Computed values

Crystal & Space group & Method & Electrons per atom (filled shells, Si 3p) & Band centre from the valence band top (filled shells, Si 3p) [eV] & Electrons per atom (filled shells, N 2p) & Band centre from the valence band top (filled shells, N 2p) [eV] \\
\hline
SrSiN₂ & I4̄2d, no. 122 & DFT-r2SCAN & 1.2 & -4.42 & 4.7 & -2.46 \\